1. Ca2GdIn9 (I4/mmm, tetragonal): r2SCAN meta-GGA net magnetic moment μ 0.60 Bohr magnetons per atom
2. RbYbSe2 (R-3m, rhombohedral), (0001)-plane biaxial strain: -0.5%: HSE06 hybrid DFT (remark: doubtful: two programs disagree under PBEsol) mean atomic volume 29.4 A^3/atom
3. Al4BPAs4 (Imm2, orthorhombic): HSE06 hybrid DFT calculated lowest direct band-gap energy E_dir 1.412 eV
4. TiSSe, sheet, +4% uniaxial strain in its plane, at right angles to a shortest lattice vector: SevenNet-l3i5 (machine-learned potential) E_strain 9.434 meV atom⁻¹, 2D uniaxial stress σ (positive in tension) 2.144 N/m
5. SnSiGeO6 (P1, triclinic), (010)-plane biaxial strain: +0.8%: r2SCAN meta-GGA (remark: doubtful) hole conductivity effective mass (directional harmonic mean) 4.094 mₑ
6. Pb4SSe2Te (P4/mmm): DFT-LDA elastic constant C44 16.13 GPa, Poisson's ratio (Voigt–Reuss–Hill average) 0.276, polycrystalline longitudinal elastic wave velocity vl 3.463 km/s, speed of sound (shear waves, polycrystal) 1.926 km/s, Debye temperature derived from elastic moduli 208.6 K
7. D019 Ti3Al, (10-10)-plane biaxial strain: -2.4%: r²SCAN-L E_strain 15.61 meV atom⁻¹, average in-plane stress (σxx + σyy)/2 (tensile > 0) -5.795 GPa
8. Ni2Al3 (I4/mmm): rMS-RPBEl electronic density of states near the Fermi level (within about 0.2 eV) 0.265 states/eV per atom
9. NaLiSn2Cl6 (R3, rhombohedral): MACE-MPA-0 (machine-learned potential) (remark: without LO-TO splitting) highest optical phonon frequency at Γ 248 cm-1
10. SrCa3Po4 (Pm-3m): PET-MAD-S 1.6 (machine-learned potential) mean atomic volume 35.9 A^3/atom
11. Sc2SSeTe (Pm, monoclinic): r²SCAN+D3(BJ) electron effective mass 0.44 mₑ
12. ScOI (C2/m, monoclinic), (100)-plane biaxial strain: -3%: r²SCANh calculated band-gap energy 2.86 eV
13. CsK2Au3C6 (C2/m, monoclinic): r²SCAN+rVV10 (remark: doubtful: it includes the strain energy of another functional's geometry) formation energy per atom 0.15 eV per atom
14. CePdSi (P63/mmc, hexagonal): r2SCAN meta-GGA Hill-averaged shear modulus GH 38.63 GPa, Young's modulus (Voigt–Reuss–Hill average) 103.4 GPa, elastic constant C11 194.5 GPa, elastic constant C12 114.5 GPa, elastic constant C13 71.29 GPa, elastic constant C33 114.8 GPa
15. CrFeH (Pmma, orthorhombic), (100)-plane biaxial strain: +1.5%: DFT (PBEsol) mean atomic volume 7.8 A^3/atom
16. C2N2Se2 (P212121, orthorhombic): MN12-SX calculated band-gap energy 3.42 eV
17. VFeCoGa (F-43m, cubic), ε = +1.6% along [001], all other strain components zero: DFT (PBEsol) M_orb for the most magnetic atomic species 0.004 μB, E_strain 2.270 meV atom⁻¹, stress along the uniaxial loading direction (positive for tension) 4.043 GPa
18. CBr4N2S3 (Pna21, orthorhombic): r²SCAN+D3(BJ) lattice parameter along the a axis 7.589 Å, b 12.37 Å, cell length c 10.11 Å, ρ 3.192 g/cm3, mean nearest-neighbour (NN) spacing 1.892 Å, minimum first-shell coordination distance d_min of Br 2.216 Å
19. ZrCo2Ge3 (I4/mmm, tetragonal), (001)-plane biaxial strain: -1%: PET-OMat-S (machine-learned potential) E_strain 1.890 meV atom⁻¹, average in-plane stress (σxx + σyy)/2 (tensile > 0) -2.002 GPa
20. SnGeSe2 (Pmn21, orthorhombic), uniaxial [100] strain of +1%: r²SCAN+rVV10 (remark: doubtful) electron effective mass 0.31 mₑ
21. Na2Te5 (C2/m): HSE06 hybrid DFT calculated lowest direct band-gap energy E_dir 0.674 eV
22. Zn3InAlSe6 (R3, rhombohedral): r2SCAN meta-GGA mean atomic volume 24.8 A^3/atom
23. Ru3Ge (P63/mmc): MACE-MPA-0 (machine-learned potential) elastic constant C44 41.25 GPa, Poisson's ratio (Voigt–Reuss–Hill average) 0.399, polycrystalline longitudinal elastic wave velocity vl 5.630 km/s, speed of sound (shear waves, polycrystal) 2.305 km/s, Debye temperature derived from elastic moduli 321.9 K
24. Pb4BiSbBr2 (P-1, triclinic): DFT (PBEsol) electronic density of states near the Fermi level (within about 0.4 eV) 0.277 states/eV per atom, total energy with respect to the P2/m-ordered phase 54.13 meV atom⁻¹